DFT results

According to r2SCAN, wurtzite-type ZnO ((0001) film at 0% biaxial strain, lowest unconstrained path found for polarization reversal in 48 formula units) (remark: not checked against measurements) has a ΔE$_{sw}$ (switching barrier) of 63.7 meV per formula unit.

According to LDA, wurtzite GaN with Gd on 50% of the cation sites (stress-free, one quasi-random Ga24Gd24N48 cell, lowest unconstrained path found for polarization reversal in 48 formula units) (remark: not checked against measurements) has a ΔE$_{sw}$ (switching barrier) of 42.0 meV per formula unit.

At the PBEsol level, polar orthorhombic (Pca21) ZrO2 with Ge on 6.25% of the cation sites and uncompensated vacancies on 1.56% of the O sites (stress-free, one quasi-random Zr30Ge2O63 cell, uniform polarization reversal with the polar and spacer layers swapping roles) (remark: not checked against measurements) shows a ΔE$_{sw}$ (switching barrier) of 32.2 meV per formula unit, an energy difference between the reversed and initial states at fixed dopant positions of 19.5 meV per formula unit and a P$_s$ along c (ΔP/2) of 45.1 μC cm⁻².

According to LDA, gallium-doped wurtzite Al$_{0.75}$Sc$_{0.25}$N (8.33% of cation sites) ((0001) film at 0% biaxial strain, one quasi-random Al32Sc12Ga4N48 cell, uniform polarization reversal through the layered hexagonal structure) (remark: not checked against measurements) has a ΔE$_{sw}$ (switching barrier) of 267.0 meV per formula unit and an energy difference between the reversed and initial states at fixed dopant positions of 4.7 meV per formula unit.

According to HSE06 on r2SCAN+rVV10 geometries, B4-type AlN with 25% of its cation sites occupied by Y, columnar dopant ordering along the c axis (stress-free, Al36Y12N48 cell, lowest unconstrained path found for polarization reversal in 48 formula units) (remark: not checked against measurements) has a ΔE$_{sw}$ (switching barrier) of 74.0 meV per formula unit.

At the r2SCAN level, polar Pca2₁ HfO$_2$ containing Yb on 6.25% of cation sites together with compensating O-site vacancies on 1.56% of O sites (stress-free, one quasi-random Hf30Yb2O63 cell, uniform polarization reversal with oxygen crossing the cation planes, through Pbcm) (remark: not checked against measurements) shows a ΔE$_{sw}$ (switching barrier) of 179.2 meV per formula unit, an energy difference between the reversed and initial states at fixed dopant positions of 2.7 meV per formula unit and a P$_s$ along c (ΔP/2) of 68.4 μC cm⁻².

According to LDA, polar Pca2₁ Hf$_{0.5}$Zr$_{0.5}$O$_2$ containing Fe on 18.8% of cation sites together with compensating O-site vacancies on 4.69% of O sites (stress-free, one quasi-random Hf13Zr13Fe6O61 cell, lowest unconstrained path found for polarization reversal in 32 formula units) (remark: not checked against measurements; the path passes a structure below both polar states; the saddle is unconfirmed) has a ΔE$_{sw}$ (switching barrier) of 24.7 meV per formula unit.

According to HSE06 on r2SCAN+rVV10 geometries, o-ZrO$_2$ (Pca2₁, polar) with 3.12% of O sites vacant and uncompensated (stress-free, Zr32O62 cell, lowest unconstrained path found for polarization reversal in 32 formula units) (remark: not checked against measurements; a path that begins at a vacancy wasn't tried) has a ΔE$_{sw}$ (switching barrier) of 41.1 meV per formula unit.